| Crystal | Theory | Remark | Result |
|---|---|---|---|
| vertical MoTeS/PtSSe heterostructure of monolayers | r2SCAN+rVV10 with HSE06 band edges | this method failed a lab check: barrier for holes | valence band step from MoTeS to PtSSe 0.125 eV |
| vertical WSeS/SbI₃ heterostructure of monolayers | r2SCAN+rVV10 with HSE06 band edges | this method failed a lab check: barrier for holes | valence band step from WSeS to SbI₃ -0.548 eV |
| In2Se3-tet on CdI2 | r2SCAN+rVV10 with HSE06 band edges | this method failed a lab check: barrier for holes | valence band step from In₂Se₃-tet to CdI₂ -1.167 eV |
| vertical GeI₂/BiITe heterostructure of monolayers | r2SCAN+rVV10 with HSE06 band edges | this method failed a lab check: barrier for holes | valence band step from GeI₂ to BiITe 0.498 eV |
| vertical MoSTe/MoSeS heterostructure of monolayers | r2SCAN+rVV10 with HSE06 band edges | this method failed a lab check: barrier for holes | valence band step from MoSTe to MoSeS -1.437 eV |
| vertical HfS₃/SnS₂ heterostructure of monolayers | r2SCAN+rVV10 with HSE06 band edges | this method failed a lab check: barrier for holes | valence band step from HfS₃ to SnS₂ -0.792 eV |
| MoSi2N4 on MgAl2Se4 | r2SCAN+rVV10 with HSE06 band edges | this method failed a lab check: barrier for holes | valence band step from MoSi₂N₄ to MgAl₂Se₄ 0.646 eV |
| vertical GaTe/BiI₃ heterostructure of monolayers | r2SCAN+rVV10 with HSE06 band edges | this method failed a lab check: barrier for holes | valence band step from GaTe to BiI₃ -1.165 eV |
| ZrSe2 on In2Se3-tet | r2SCAN+rVV10 with HSE06 band edges | this method failed a lab check: barrier for holes | valence band step from ZrSe₂ to In₂Se₃-tet 0.472 eV |
| vertical ZrS₃/Cu₂WS₄ heterostructure of monolayers | r2SCAN+rVV10 with HSE06 band edges | this method failed a lab check: barrier for holes | valence band step from ZrS₃ to Cu₂WS₄ 0.272 eV |
| Mo0.75W0.25Se2 on ZrS2 | r2SCAN+rVV10 with HSE06 band edges | this method failed a lab check: barrier for holes | valence band step from Mo₀.₇₅W₀.₂₅Se₂ to ZrS₂ -1.397 eV |
| vertical Mo₀.₂₅W₀.₇₅S₂/SiH heterostructure of monolayers | r2SCAN+rVV10 with HSE06 band edges | this method failed a lab check: barrier for holes | valence band step from Mo₀.₂₅W₀.₇₅S₂ to SiH 0.424 eV |